{"formula": "MoN (molybdenum mononitride)", "sg": "Pnma, #62", "case": "diffusion of interstitial oxygen, at rest: O in a N site, N expelled, highest 3D-diffusion saddle, O with 1 N neighbours, host N off lattice sites", "xc": "DFT-r2SCAN", "shortest O-N interatomic distance [angstrom]": 1.35, "off-centre distance of oxygen from the closest ideal nitrogen site (vacated) [angstrom]": 0.71}